{"compound": "anti-La2O3-type magnesium nitride", "system": "biaxially strained by +3% in the (11-20) plane", "method": "TM", "volume [Å³ per atom]": 11.9}
{"compound": "As3Li4PSr4", "space_group": "Pm, #6", "method": "DFT (r2SCAN)", "electron effective mass [electron masses]": 0.48}
{"compound": "Ag4CuIn3", "space_group": "P3m1", "system": "+1.6% biaxial strain in the (11-20) plane, other dimensions held", "method": "PET-OMat-S (machine-learned potential)", "energy relative to the unstrained cell [meV/atom]": 4.682, "mean in-plane stress, positive in tension [GPa]": 2.296}
{"compound": "Cu-Au-Sn compound CuAuSn", "space_group": "R-3m, #166", "method": "DFT-PBEsol", "density of states within about 0.2 eV of the Fermi level [states/eV per atom]": 0.343}
{"compound": "Br5Cs2HfI", "space_group": "I4mm, #107", "system": "biaxially strained by +2% in the (110) plane, cell otherwise fixed", "method": "DFT (r2SCAN)", "computed band gap [eV]": 3.16}
{"compound": "RuRhCo2Al4", "space_group": "I4/mmm", "system": "-0.75% biaxial strain in the (001) plane", "method": "DFT (LDA)", "density of states within about 0.2 eV of the Fermi level [states/eV per atom]": 0.280}
{"compound": "CdGaSbTe", "space_group": "R3m, #160", "method": "hybrid DFT (HSE06)", "remark": "doubtful: it includes the strain energy of another functional's geometry", "formation energy [eV per atom]": -0.37}
{"compound": "Cr-Pt-Al compound CrPt2Al4", "space_group": "R-3m, #166", "method": "hybrid DFT (HSE06)", "density of states within about 0.4 eV of the Fermi level [states/eV per atom]": 0.147, "largest spin moment on one atom [μB]": 3.531}